Simulation summary

Crystal  Space group  Case  Theory  Lowest Γ-point phonon frequency excluding acoustic modes (imaginary reported as negative) [cm⁻¹]
SnPt₂S₄Se₂  P3m1  under uniaxial strain of +3% in the [11̄00] direction  r²SCAN+D3(BJ)  24.24